DFT results

| crystal | space group | functional | remark | total magnetic moment per atom [μ_B/atom] |
|---|---|---|---|---|
| Fe₅Sn₇ | No. 107 | r2SCAN | - | 0.00 |
| Ti₂Pd₂Au | No. 63 | r2SCAN | - | 0.00 |
| Li₅NbO₅ | No. 12 | r2SCAN | - | 0.00 |
| Ta₄Mn₃Os | No. 47 | r2SCAN | - | 0.00 |
| CoRh | No. 123 | r2SCAN | - | 1.51 |
| In7Te | Fm-3m | r²SCAN+rVV10 | - | 0.00 |
| Pm₅Cu₆ | No. 65 | r2SCAN | 4f moments left out | 0.00 |
| Ge₂Te₃ | No. 166 | vdW-DF-cx | - | 0.00 |
| La₅Ag₃ | No. 123 | r2SCAN | the magnetic order is undecided | 0.00 |
| CuRuO₄ | No. 30 | r2SCAN | - | 0.00 |
| Ti₂PbC MAX phase | - | PBEsol | - | 0.00 |
| Ti₄MnSb₂ | No. 140 | r2SCAN | - | 0.13 |
| chalcopyrite cadmium germanium arsenide | - | r²SCAN+rVV10 | - | 0.00 |
| Tl₂SnF₆ | No. 164 | r²SCAN+rVV10 | - | 0.00 |
| Mn₂Sc₂O₇ | No. 227 | r²SCAN+U | - | 0.55 |
| orthorhombic barium digermanide | - | HSEsol | - | 0.00 |